First-principles data

- amorphous HfO2 with 6.7 OH per nm², intact adsorbed 1,3-dimethylimidazol-2-ylidene, coverage 0.84 per nm²: r2SCAN on r2SCAN+rVV10 geometries (remark: one small patch, and a learned potential made the glass) adsorbate-induced VL shift vs. the surface before adsorption -0.76 eV
- Al3Hf (#139), Hf monovacancy, tetragonal D0_22-ordered, space group I4/mmm (No. 139): DFT (r2SCAN) (remark: this method missed its lab check on diffusion in compounds) effective energy of formation of the defect at 300 °C, stoichiometric crystal 2.19 eV
- CoSi (#198), freestanding 0.59-nm-diameter nanowire oriented along the [111] direction, modeled as a periodic Co10Si10 cell of 20 atoms: DFT (r2SCAN) (remark: not checked against measurements; magnetic here, unlike the bulk, perhaps spuriously) excess energy with respect to bulk at 0 K 1.164 eV atom⁻¹, (E − E_bulk)/A at 0 K (A the nominal surface area) 2.63 J m-2
- ZnO, vacancy–Ga complex (V_{Zn}–Ga_{Zn}), charge +1, spin 1, about Cs symmetry, nucleus: Zn with 4 O at 1.94 to 2.00 Å, 2.0 Å from the atom with the most spin, mean of 2 alike, the higher in isotropic coupling's size of 2 such: r2SCAN on HSE06 geometries eQV_zz/h (⁶⁷Zn) 13.8 MHz, spin density integrated over the atom's Voronoi cell 0.014 electrons
- vacuum-separated Hf0.5Zr0.5O2 (010) slab containing 6 cation layers and constructed from the monoclinic structure (space group P21/c), layer-by-layer Hf/Zr alternation, 1 O per surface exchanged for F (2 F per O) in a 27 Å² cell: r2SCAN+rVV10 (remark: not checked against measurements) effective coordination number in cation layer 1, counted from the surface with the higher vacuum level 6.0, effective coordination number in cation layer 2, counted from the surface with the higher vacuum level 6.7, effective coordination number in cation layer 3, counted from the surface with the higher vacuum level 6.8, effective coordination number in cation layer 4, counted from the surface with the higher vacuum level 6.7, effective coordination number in cation layer 5, counted from the surface with the higher vacuum level 6.8, effective coordination number in cation layer 6, counted from the surface with the higher vacuum level 6.0
- AlMe3 adsorbed on GaAs(110), with one OH on each top Ga and one H on each top As, coverage 0.74 per nm², reacted: split into AlC2H7O (with OH from the surface, unbound) and CH3 (on Ga), 1 Al-C bond opened: RPBE-D3//r2SCAN+rVV10 (remark: not checked against measurements; counts from the monomer, though the vapour can be largely dimers; the surface is metastable, as it has a lower form; other products may be lower) E_ads for reactive adsorption from the gas phase (negative if exothermic) -1.87 eV
- CH3NCHC(CH2)O–NiSi(010) adsorption system (nickel/silicon surface termination, Miller indices in the b < a < c setting): rev-vdW-DF2 net charge of the adsorbed species by Bader analysis -2.08 e, ΔWF on adsorption, 1.16 nm² per adsorbate -0.56 eV, highest-frequency harmonic mode of the adsorbate 3141 cm⁻¹
- argutite (GeO2), Ge monovacancy, lowest-energy configuration for each charge state: DFT (r2SCAN) (remark: the same atoms are lower as another defect; a doubtful state; not checked against measurements) defect relaxation volume for q = 0 8.8 Å3